Calculated properties

r²SCAN predicts that Ni3Ir2Co5 in P3m1 has a magnetization M of 1.29 μB/atom.
TM gives Co5PtCu in I4mm a magnetization M of 1.26 μB/atom.
r2SCAN+D3(BJ)-ATM predicts that Hf4VSSe9 in P3m1 (keeping the Hf4ZrSSe9 lattice) has a magnetization M of 0.07 μB/atom.
PBEsol gives UIr3B2 in P6/mmm a magnetization M of 0.32 μB/atom.